Computed values

compound	symmetry	case	functional	binding energy of the lowest Q = 0 exciton [eV]	refractive index n at 589 nm with electron-hole interaction
Ba2SrSeO6	R-3	on the lattice of Ba2SrTeO6	HSE06+BSE	1.131	2.030